Calculated properties

According to r²SCAN, the SrAg2Si2(0 0 1) surface [I4/mmm] (top layer 2 Ag, then Si) has a workfunction of 3.6 eV. At the r²SCAN level, the Au2HfIn(1 1 0) surface [Fm-3m] (top layer Au2HfIn, then Au2HfIn) shows a workfunction of 4.6 eV. According to r²SCAN, the Nb3As(0 0 1) surface [P4_2/n] (top layer Nb (out of NbAs), then As (out of NbAs) and 2 Nb) has a workfunction of 4.0 eV. At the r²SCAN level, the ThGeSe(1 0 1) surface [I4/mmm] (top layer Ge, then Se) shows a workfunction of 4.8 eV. According to r²SCAN, the HfCuGe(1 0 0) surface [Pnma] (top layer Cu, then Ge) has a workfunction of 4.7 eV. According to r²SCAN, the ErCo2Si2(0 0 1) surface [I4/mmm] (top layer half a plane of Er, then Si) has a workfunction of 2.9 eV. According to r²SCAN, the CaCu5Al7(1 1 0) surface [Imm2] (top layer CaCu2Al2, then Al) has a workfunction of 3.8 eV. At the r²SCAN level, the Cu3MnS4(1 0 1) surface [I-42m] (top layer Cu, then S, Cu, S and Mn) shows a workfunction of 5.7 eV. According to r²SCAN, the Ca2LaCu6(11-21) surface [P6/mmm] (top layer 3 Cu, then Ca2La) has a workfunction of 3.3 eV. According to r²SCAN, the (101) surface of WNi6Ga [P4/mmm] (ending in 2 Ni over WNi) has a workfunction of 4.8 eV. At the r²SCAN level, the CsCl-type SmCd(1 0 0) surface [Pm-3m] (top layer Cd, then Sm) shows a workfunction of 4.0 eV. According to r²SCAN, the (100) surface of Sc6GeS4 [Cmcm] (ending in Sc6GeS4 over Sc6GeS4) has a workfunction of 3.2 eV. According to r²SCAN, the (001) surface of Pd4Se [P-421c] (ending in 2 Pd over 2 Pd) has a workfunction of 4.7 eV. According to r²SCAN, the Ti4AlBi2(1 0 0) surface [I4/mcm] (top layer Ti, then Bi) has a workfunction of 4.2 eV. At the r²SCAN level, the NdAu3Al7(01-12) surface [R-3c] (top layer half a plane of Al, then Al and AuAl) shows a workfunction of 4.3 eV. According to r²SCAN, the SnV2O6(0001) surface [P-31m] (top layer half a plane of Sn, then 3 O) has a workfunction of 5.0 eV. According to r²SCAN, the Ru6AlSi5(0 1 1) surface [Immm] (top layer Si, then Ru and Al) has a workfunction of 4.3 eV. According to r²SCAN, the LaMgRh(1 0 1) surface [Pnma] (top layer Mg, then Rh) has a workfunction of 3.0 eV. According to r²SCAN, the Mo2AlC(10-11) surface [R3m] (top layer Mo, then C) has a workfunction of 3.6 eV. According to r²SCAN, the BiScS2(0001) surface [R-3m] (top layer S, then Sc) has a workfunction of 7.4 eV. According to r²SCAN, the (10-10) surface of Sc3IrZn3Ge2 [P-62m] (ending in Sc over Ge) has a workfunction of 3.5 eV. According to r²SCAN, the Bi3RhO7(1 1 1) surface [C222_1] (top layer O, then Bi and BiO) has a workfunction of 4.7 eV. At the r²SCAN level, the CdPd3O4(1 1 0) surface [Pm-3n] (top layer half a plane of CdO2, then Pd) shows a workfunction of 5.5 eV. According to r2SCAN+rVV10, the (20-1) surface of Ag3SnSe2S2 [C2] (ending in half a plane of Ag over S) has a workfunction of 5.9 eV. According to r2SCAN+rVV10, the BaPtSb(10-10) surface [P-6m2] (top layer half a plane of Pt, then Ba) has a workfunction of 3.2 eV. At the r²SCAN level, the cubic Laves phase GdFe2(1 0 0) surface (top layer half a plane of Fe, then Gd) shows a workfunction of 3.1 eV. At the r²SCAN level, the HfZr3N(0 1 0) surface [Pmn2_1] (top layer HfZr, then 2 Zr) shows a workfunction of 3.5 eV. According to r²SCAN, the BaPtAuSn2(0 0 1) surface [P4/nmm] (top layer Pt, then 2 Sn) has a workfunction of 4.8 eV. At the r²SCAN level, the (10-10) surface of MnNiAs [P-62m] (ending in Mn over As) shows a workfunction of 4.1 eV. At the r²SCAN level, the Ru4Al3B2(1 0 0) surface [P4/mmm] (top layer Ru2Al, then Al) shows a workfunction of 4.5 eV. At the r²SCAN level, the AlCr5Se8(3 1 1) surface [F-43m] (top layer Cr (out of 3 Cr), then 2 Se (out of 3 Se) and Cr) shows a workfunction of 4.3 eV. At the r2SCAN+rVV10 level, the (110) surface of TbSb [Fm-3m] (ending in TbSb over TbSb) shows a workfunction of 4.1 eV.